Simulation summary

r2SCAN+rVV10 run on F2 adsorbed on chlorinated monoclinic HfO2(-111), with 2.3 terminal Cl and 6.9 bridging Cl per nm², coverage 0.76 per nm², intact (remark: at best metastable, as a reacted form is lower in r2SCAN+rVV10) finished: slab deformation energy = 0.07 eV, adsorbate preparation energy = 0.30 eV, interaction energy (E_int) of the distorted fragments, adsorbate and surface = -0.64 eV, ΔE_c,nl on adsorption (nonlocal dispersion term) = -0.12 eV, ΔZPE_ads = 0.01 eV, ω_max of the adsorbate (harmonic) = 576 cm⁻¹